Calculated properties

Task: estimate the r²SCAN result for Sr$_3$ZrO$_5$ in P2$_1$.
Answer: theoretical least direct gap 3.62 eV

Q: What does HSE06 give for Sc$_2$IrO$_6$ in P$\bar{3}$1m?
A: The theoretical least direct gap is 1.23 eV.

Task: estimate the HSE06 result for CuBe4N3 in R-3m.
Answer: theoretical least direct gap 2.25 eV

Q: What does HSE06 give for Y$_2$Mn$_2$Cm$_2$O$_5$Te$_2$F$_2$ in C2?
A: The theoretical least direct gap is 2.26 eV.

Task: estimate the r2SCANh result for Mg$_2$Pd$_3$Ti$_2$O$_{12}$ in P$\bar{1}$.
Answer: theoretical least direct gap 2.90 eV, density 5.23 g/cm³ and energy above competing phases 68 meV/atom

Task: estimate the r²SCAN result for Sr$_2$C$_3$ in C2/m.
Answer: theoretical least direct gap 1.30 eV

Q: What does r2SCAN+rVV10 give for UReO$_6$ in Pc?
A: The theoretical least direct gap is 1.12 eV.

Q: What does r2SCAN+rVV10 give for RuPoBr$_6$ in Fdd2?
A: The theoretical least direct gap is 1.11 eV.